First-principles data

Compound & Space group & System & Functional & Result \\
\hline
CoYbGe2 & Cmcm & - & DFT (r2SCAN) & heat of formation -0.51 eV atom⁻¹ \\
CdY16Si11 & P-4 & - & DFT (r2SCAN) & V/N 24.6 A^3/atom \\
CuNa2KGe3Si & Pmn21 & - & DFT (r2SCAN) & heat of formation -0.17 eV atom⁻¹ \\
AcO & P3m1 & - & r2SCAN+rVV10 & volumetric mass density 8.89 g/cm³; atomisation energy per atom 6.34 eV atom⁻¹; DOS at EF 0.154 per eV per atom \\
(001)-oriented AlNbSb surface & P4/nmm & - & DFT (r2SCAN) & vacuum work function 4.50 eV \\
La8Pd8Sn4H & Amm2 & - & DFT (r2SCAN) & volumetric mass density 8.11 g/cm³; atomisation energy per atom 4.71 eV atom⁻¹; DOS at EF 0.425 per eV per atom \\
H3O4N & R3 & - & r2SCAN+rVV10 & G-modulus 10 GPa; elastic modulus (E) 26 GPa \\
VCaO2 & R-3m & start: r²SCAN & spin-polarised G₀W₀@r2SCAN (with PBEsol+U's spin-orbit coupling added) & spin–orbit-corrected G₀W₀(r²SCAN) bandgap 2.87 eV; conduction band edge spin splitting (r2SCAN+G0W0 with SOC) 0.00 eV; spin-orbit-corrected offset of the lowest empty d level above EC in single-shot GW starting from r2SCAN 0.06 eV \\